First-principles data

crystal, symmetry, functional, result
W₄C₃, "R-3m, No. 166", HSE06 hybrid DFT, calculated E_g 0.00 eV
AgCu₂HfSe₄, "I-42m, No. 121", DFT (PBEsol), "near-Fermi-level density of states (DOS, window half-width ≈ 0.2 eV) 0.828 states/eV per atom"
Zr₂WAg, "P4/mmm, No. 123", MACE-MPA-0 (machine-learned potential), atomic volume 19.7 Å³/atom
WRh7, Fm-3m, GFN1-xTB (tight binding), isotropic shear modulus μ (Hill approximation) 102.2 GPa; polycrystalline Young's modulus (Hill) 264.3 GPa; C11 328.1 GPa; C12 156.1 GPa; C44 114.6 GPa; Poisson's ratio (Voigt–Reuss–Hill average) 0.294